{"compound": "gamma-TaNO", "system": "shear strain of +1.5% between the [100] and [010] directions", "method": "PBEsol", "electron effective mass [m0]": 1.17}